{"formula": "sylvanite (AgAuTe₄)", "case": "r2SCAN structure, axes b < a < c", "xc": "LAK + Boltzmann transport with a constant mean free path", "remark": "not checked against measurements; without dispersion, so weakly bound layers or chains may lie too far apart; its Fermi surface is small, so slight doping could change this greatly; it has a gap, or nearly one, in some functional, so may be no metal", "transverse ordinary magnetoresistance Δρ/ρ0 (three-axis mean, B × mean free path = 100 T·nm) [%]": 9.3, "transverse ordinary magnetoresistance Δρ/ρ0 (three-axis mean, B × mean free path = 1000 T·nm) [%]": 500, "orbital LMR at B × MFP = 100 T nm (mean of three axes) [%]": 1.3, "orbital LMR at B × MFP = 1000 T nm (mean of three axes) [%]": 9.7}
{"formula": "rearranged bare monoclinic HfO₂(001) after adsorption of 2.8 HF/nm²", "case": "1.05 nm² cell", "xc": "HSE06//r2SCAN+rVV10", "remark": "a rebuilt layer, which a real surface needn't reach", "change in vacuum level on surface modification, aligned to the potential in the slab interior [eV]": -0.61}
{"formula": "gas-phase reaction Hf(CH3O)3Cp + B(OH)(OSiH3)2 → Hf(OB(OSiH3)2)(CH3O)2Cp + CH3OH", "case": "second reactant: a molecular model of boron's hydroxyl; surface modeled: silica", "xc": "PBE0-D3(BJ)//ωB97X-D3(BJ)", "remark": "not checked against measurements; the saddle lies below the separated products", "ΔH‡(298 K) relative to separated reactants on the singlet surface [kJ/mol]": -21.3}
{"formula": "α-quartz SiO2", "sg": "P3221", "case": "Zn on Si's site, net spin 0 μB at charge 0 and 1 μB at charge -1", "xc": "HSE06 hybrid DFT", "remark": "a lower electronic state was found; such values missed their lab check", "relaxation energy in charge state 0, from the equilibrium geometry of charge state -1 [eV]": 1.76, "relaxation energy in charge state -1, from the equilibrium geometry of charge state 0 [eV]": 5.22}
{"formula": "SiH₄* → SiH₃* + H* on Mo(110) precovered with 10.7 Si/nm²", "case": "1.12 nm² cell", "xc": "harmonic transition-state theory on RPBE//rev-vdW-DF2", "log10 kb (s⁻¹ per site, unit coverages) at 300 °C": 2.0, "log10 of the reactive sticking coefficient at 300 °C": -5.9}
{"formula": "α-Al2O3", "sg": "R-3c", "case": "Ge on Al's site next to a vacancy of Al, charge 0, spin 1, about C1 symmetry, nucleus: O with 4 Al at 1.86 to 2.04 Å, 2.3 Å from the atom with the most spin, mean of 2 alike", "xc": "HSE06 hybrid DFT", "remark": "the ground state is unsure", "isotropic ¹⁷O HFCC [MHz]": -15.7, "¹⁷O anisotropic hfi parameter (A∥ − a)/2 [MHz]": -11.3, "¹⁷O nuclear quadrupole coupling e²Qq/h [MHz]": 3.26, "η_EFG": 0.68, "integrated spin magnetization in the atom's Voronoi volume [electrons]": 0.129, "s-orbital spin population in the atom's PAW sphere [electrons]": 0.005}
{"formula": "α-In₂Se₃-type Ga₂S₃ monolayer", "case": "at +4% biaxial strain, relaxed from a polar start, fourfold metal below and sixfold above", "xc": "DFT (PBEsol)", "remark": "not checked against measurements", "unit cell length a [Å]": 3.730, "thickness measured from the bottom atomic plane to the top atomic plane [Å]": 5.77, "height of the middle anion above the metals' mean [Å]": 0.354, "vertical 2D polarization (up is positive) [pC/m]": -12.07, "change in electrostatic potential from the vacuum below to the vacuum above [V]": -1.363, "mean in-plane 2D stress (positive if tensile) [N/m]": 4.96}
{"formula": "vacancy-compensated Ca-doped wurtzite Al₀.₆₇Sc₀.₃₃N (Ca on 6.25% of cation sites, vacancies on 2.08% of N sites)", "case": "stress-free, one quasi-random Al29Sc16Ca3N47 cell, single domain", "xc": "HSE06 hybrid DFT", "remark": "not checked against measurements", "elastic stiffness constant C11 [GPa]": 264, "elastic stiffness constant C12 [GPa]": 134, "elastic stiffness constant C13 [GPa]": 121, "elastic stiffness constant C33 [GPa]": 196, "elastic stiffness constant C44 [GPa]": 96}
{"formula": "gas-phase dissociative electron attachment e⁻ + LaH(vinyl)2 → LaH(vinyl)⁻ + C2H3", "xc": "ωB97M-V//ωB97X-D3(BJ)", "remark": "not checked against measurements", "thermochemical onset at 0 K [eV]": 2.83}
{"formula": "gaseous Ir(hfac)(CO)2", "case": "hfac: hexafluoroacetylacetonate", "xc": "PBE0-D3(BJ)", "iridium-carbon bond length (central atom to ligand atom) [Å]": 1.835, "iridium-oxygen bond length (central atom to ligand atom) [Å]": 2.032, "q_IAO(Ir) of the central atom [e]": 0.53, "net Bader charge on the Ir center [e]": 0.84}
{"formula": "rutile TiO2 with 2 Sr for Ti and 2 O vacancies in 8 formula units", "case": "lowest arrangement found, stress-free, space group P1, the ideal rutile cell's axes a ≤ b, single domain at 0 K and fixed strain", "xc": "DFT (PBEsol)", "remark": "the same calculation in r2SCAN+rVV10 missed its lab check; the rutile cell is probably only metastable; the rutile cell is partly reconstructed; functionals give different forms of the rutile cell; undoped rutile TiO2 comes out much too soft", "lowest principal static dielectric constant": 11.7, "middle eigenvalue of ε_static": 21.2, "largest principal zero-frequency dielectric constant": 28.0}
{"formula": "o-ZrO₂ (Pca2₁, polar) with 3.12% of O sites vacant and uncompensated", "case": "(111) film at -2% biaxial strain, Zr32O62 cell", "xc": "r2SCAN+rVV10", "average effective coordination number of Zr": 6.5, "average length of bonds to Zr [Å]": 2.130, "average effective coordination number of O": 3.4, "average length of bonds to O [Å]": 2.128}
{"formula": "wurtzite Al₀.₈₃Sc₀.₁₇N doped with 16.7% Y on the cation sites", "case": "stress-free, one quasi-random Al32Sc8Y8N48 cell", "xc": "r2SCAN meta-GGA", "longitudinal bulk acoustic wave velocity along the c axis, open circuit [km/s]": 8.44}
{"formula": "Si-on-C substitutional center near the interface of SiO₂ with the polar basal planes of 4H-SiC", "case": "0.4 Å into the 4H-SiC from interface 2, the C face, (000-1), of 4H-SiC against SiO2, at a site bonded to 4 Si", "xc": "HSE06 hybrid DFT", "remark": "one site in one model; this method missed its lab check", "optical transition level for charge +1 → 0 above EV of 4H-SiC [eV]": 0.84, "E_relax after vertical transition (+1 → 0) [eV]": 0.46, "optical transition level for charge 0 → +1 above EV of 4H-SiC [eV]": 0.07, "E_relax after vertical transition (0 → +1) [eV]": 0.30, "mass-weighted atomic displacement on charge capture or emission, ΔQ (+1/0) [amu^½ Å]": 1.0}
{"formula": "bare Ru(10-10)", "case": "reaction aniline → C6H6N* + H* (by C-H scission), 0.92 nm² cell, gas at 10 Pa", "xc": "transition-state theory on rev-vdW-DF2//r2SCAN+rVV10", "remark": "this method missed its lab check on sticking probabilities; assumes that the H is carried off; its electronic state is in doubt; r2SCAN+rVV10's magnetism here may be an artefact", "log10 of net reaction events per site per second at 150 °C, disregarding competing reactions": 4.4, "log10 of net reaction events per site per second at 250 °C, disregarding competing reactions": 4.4, "log10 of net reaction events per site per second at 350 °C, disregarding competing reactions": 4.3, "log10 of net reaction events per site per second at 450 °C, disregarding competing reactions": 4.3}
{"formula": "gaseous IrH(cod)", "case": "cod: 1,5-cyclooctadiene", "xc": "ωB97X-D3(BJ)", "dipole moment [D]": 2.11}